Computed values

amorphous Fe56Co20B16Ta8 was studied in DFT (r2SCAN) (remark: a learned potential made the glass), where its harmonic specific heat at 100 K equals 0.201 J/g·K, its harmonic specific heat at 150 K equals 0.279 J/g·K, its harmonic specific heat at 200 K equals 0.324 J/g·K, its harmonic specific heat at 250 K equals 0.352 J/g·K, its harmonic specific heat at 300 K equals 0.370 J/g·K and its harmonic specific heat at 400 K equals 0.390 J/g·K. Within r2SCAN+rVV10, non-crystalline Zr-Ti-O (cation ratio Zr:Ti = 51:49) (remark: a learned potential made the glass) is found to have a harmonic specific heat at 500 K of 0.649 J/g·K and a harmonic specific heat at 600 K of 0.673 J/g·K. non-crystalline IGTO (In:Sn:Ga = 77:17:6) was studied in r2SCAN+rVV10 (remark: a learned potential made the glass), where its harmonic specific heat at 500 K equals 0.424 J/g·K and its harmonic specific heat at 600 K equals 0.436 J/g·K. Within DFT (r2SCAN), a-Co-B (13 at.% B, balance Co) (remark: a learned potential made the glass) is found to have a harmonic specific heat at 100 K of 0.230 J/g·K, a harmonic specific heat at 150 K of 0.318 J/g·K, a harmonic specific heat at 200 K of 0.367 J/g·K, a harmonic specific heat at 250 K of 0.397 J/g·K, a harmonic specific heat at 300 K of 0.417 J/g·K and a harmonic specific heat at 400 K of 0.439 J/g·K.